When NaGe3SbTe5 [R3m] is calculated with r²SCAN+rVV10, the magnetic moment is 0.00 μB/atom.
We ran r2SCAN on CaHfAs2 [R-3m] and found that its D_calc is 6.72 g/cc, its energy relative to the most stable decomposition products is -138 meV per atom, its cohesive energy Ec is 4.90 eV per atom and its electronic DOS g(EF) is 0.11 per eV per atom.
We ran HSEsol on Ba3NiO4 [R-3c] and found that its highest magnetic moment on any atom is 1.45 Bohr magnetons, its Js is 0.00 T and its E(lowest non-FM order) − E(FM) is -3 meV per magnetic atom.
We ran r²SCAN+rVV10 on HfSbTe [Immm] and found that its magnetic moment is 0.00 μB/atom.
We ran r²SCAN+rVV10 on In36RuTe18Se17 [P3m1] and found that its heat of formation is -0.47 eV per atom.
When SnSi7 [P-43m] is calculated with r²SCAN+rVV10, the heat of formation is 0.08 eV per atom.
When AlGeP [Imm2] is calculated with r²SCAN+rVV10, the bulk modulus K is 84 GPa.
When the (101) surface of Lu2BiO2 [I4/mmm] is calculated with r2SCAN, the specific surface energy is 0.90 J m⁻².